RuCo<sub>4</sub>NiGa<sub>2</sub> in R-3m
functional: r2SCAN
density of states within about 0.2 eV of the Fermi level: 0.263 states/eV per atom
spin polarisation near the Fermi level: 43.84 %
largest spin moment on one atom: 1.607 μB

V<sub>4</sub>C<sub>2</sub>InSn in P-6m2
functional: LDA
remark: doubtful: the average over energy may be far from the value at the Fermi level itself, and can even change the other way
density of states within about 0.2 eV of the Fermi level: 0.768 states/eV per atom